DFT results

Formula, Case, Theory, Remark, Bader charge of the kicked Si (before the kick) [e], Mean Bader charge of the Si bonded to it (before the kick) [e]
Cl-capped Si(111) (one Cl per first-layer Si) functionalized with 2.6 F per nm² by displacement of Cl, "recoil ejection of SiF from the surface, kick along the outward normal to the group SiF as a whole, which has 3 Si-Si bonds to the surface and whose Si lies 2.06 Å below the highest atom, 1.15 nm² cell at 0 K", r2SCAN, Bader's method divides the host's own bonds unreliably, 0.80, 0.09